At the transition-state theory on optB88-vdW//r2SCAN+rVV10 level, Mo(C6H6)2 adsorbed on a full inhibitor layer of aniline (bound by aniline → C6H6N* + ½ H2; 2.6 per nm²), less one molecule per cell, on bare Mo(110) (1.54 nm² cell) (remark: not checked against measurements; a structure isn't fully relaxed; with estimated vibrations) shows an Arrhenius activation energy of molecular desorption at 250 °C of 1.37 eV, a base-10 logarithm of the rate constant for desorption of the intact molecule in s⁻¹ at 150 °C of 1.4, a base-10 logarithm of the rate constant for desorption of the intact molecule in s⁻¹ at 250 °C of 4.5 and a base-10 logarithm of the rate constant for desorption of the intact molecule in s⁻¹ at 350 °C of 6.6.